Task: estimate the hybrid DFT (HSE06) result for a (1 0 0)-oriented CoFeMn₂ surface (I4/mmm) (6.9 Å slab).
Answer: computed energy band gap 0.00 eV

Task: estimate the PBEsol+DMFT result for Ru2CoNi (R-3m).
Answer: computed energy band gap 0.00 eV

Q: What does DFT (PBEsol) give for a (1 1 0)-oriented Au₃In₃Sn₂ surface (Pmm2) (4.8 Å slab)?
A: The computed energy band gap is 0.00 eV.

Q: What does DFT (r2SCAN) give for a (101̄0)-oriented AgGa₂Pd₂Sc surface (P3̄m1) (7.6 Å slab)?
A: The computed energy band gap is 0.00 eV.

Q: What does HISS give for the (110) surface of K3BP2 (C2/c) (6.2 Å film)?
A: The computed energy band gap is 2.01 eV.

Task: estimate the r²SCAN+SOC result for a (1 0 0)-oriented Cu₂InPd₈ surface (C2/m) (19.8 Å slab).
Answer: computed energy band gap 0.00 eV

Q: What does hybrid DFT (HSE06) give for a (1 1 0)-oriented Mo₂NiRh surface (Pmmm) (6.6 Å slab)?
A: The computed energy band gap is 0.00 eV.

Task: estimate the HISS result for a (0001)-oriented Hf₃In₃Zr surface (P6₃/m) (7.5 Å slab).
Answer: computed energy band gap 0.00 eV

Task: estimate the LAK result for a (1 0 0)-oriented Al₂InP₂Sb surface (I4̄m2) (4.1 Å slab).
Answer: computed energy band gap 1.89 eV

Q: What does hybrid DFT (HSE06) give for a (1 1 0)-oriented AgRuScZr surface (P4mm) (4.5 Å slab)?
A: The computed energy band gap is 0.00 eV.

Q: What does LDA (VWN) give for Pd₃Si₄ (C2/m)?
A: The computed energy band gap is 0.00 eV.

Q: What does WC give for ordered Cs₀.₅Rb₀.₅CuF₃ (I422)?
A: The computed energy band gap is 0.00 eV.

Q: What does hybrid DFT (HSE06) give for a (1 0 0)-oriented Si₃TaTi₂ surface (P2/m) (5.6 Å slab)?
A: The computed energy band gap is 0.00 eV.

Q: What does HSE03 give for Nb₂NiS₄Se₂ (C2/m)?
A: The computed energy band gap is 0.00 eV.

Task: estimate the HISS result for a (0 1 0)-oriented Ag₂AsS₄Tl surface (I222) (10.1 Å slab).
Answer: computed energy band gap 2.44 eV

Task: estimate the DFT (PBEsol) result for TeSO4 (Ima2).
Answer: computed energy band gap 2.95 eV

Q: What does hybrid DFT (HSE06) give for a (1 1 0)-oriented CuInMgPt surface (F4̄3m) (11.2 Å slab)?
A: The computed energy band gap is 0.00 eV.

Task: estimate the TM result for a (112̄0)-oriented rhombohedral N₃Na surface (10.9 Å slab) (remark: doubtful).
Answer: computed energy band gap 2.14 eV

Task: estimate the hybrid DFT (HSE06) result for a (0 1 0)-oriented AgInS₃Ti surface (Cmcm) (22.7 Å slab).
Answer: computed energy band gap 0.32 eV

Task: estimate the AK13 result for BeOSe (P2₁3).
Answer: computed energy band gap 2.34 eV

Q: What does DFT (r2SCAN) give for a (0 1 0)-oriented Se₃TaTl surface (Pnma) (7.2 Å slab)?
A: The computed energy band gap is 1.86 eV.

Task: estimate the hybrid DFT (HSE06) result for a (0001)-oriented Au₃CaZn₃ surface (P6₃/m) (8.4 Å slab).
Answer: computed energy band gap 0.00 eV

Q: What does WC give for Ag₃Cu₄ (R3̄m)?
A: The computed energy band gap is 0.00 eV.

Task: estimate the WC result for a (1 0 0)-oriented PtSi₂Ti₂ surface (P4/mbm) (15.4 Å slab).
Answer: computed energy band gap 0.00 eV

Q: What does N12-SX give for the (001) surface of Cs2HgF4 (I4/mmm) (7.1 Å film)?
A: The computed energy band gap is 3.76 eV.

Task: estimate the HSE03 result for Ba2NF (R-3m).
Answer: computed energy band gap 1.70 eV

Q: What does r²SCANh give for Cd2HfSnO6 (P21/c)?
A: The computed energy band gap is 3.44 eV.

Task: estimate the HSEsol+SOC result for the (001) surface of PdHg (P213) (5.2 Å film).
Answer: computed energy band gap 0.00 eV

Task: estimate the HISS result for AgAsCu₂Se₄ (Fmm2) (remark: doubtful).
Answer: computed energy band gap 1.18 eV

Task: estimate the DFT (PBEsol) result for AgCa₂Mg₃ (P6₃/mmc).
Answer: computed energy band gap 0.00 eV

Q: What does rVV10 give for a freestanding sheet of I₂NbSSe (P1̄) (2 monolayers)?
A: The computed energy band gap is 1.25 eV.

Q: What does SCAN0 give for NaLiCa2In2F12 (P3)?
A: The computed energy band gap is 7.96 eV.